Calculated properties

AgAuGa4In2La2 in C2
functional: HSE06
electronic density of states near the Fermi level (within about 0.2 eV): 0.217 states/eV per atom